A Ga atom (bonded to 3 C, and to N of the surface) of intact adsorbed GaMe3 on bare, unpassivated (10$\bar{1}$0) GaN (1.01 nm⁻² coverage) was studied in HSE06 ΔSCF on r2SCAN+rVV10 geometries (remark: not checked against measurements; at best metastable, as a reacted form is lower), where its Ga 2p3/2 core-level shift (CLS) from gallium coordinated to 3 C in an isolated GaMe3 molecule equals -2.31 eV.